Ba4Sb4Ti (P-43n); HSE06; theoretical smallest direct gap 1.45 eV; theoretical E_gap with SO coupling 1.30 eV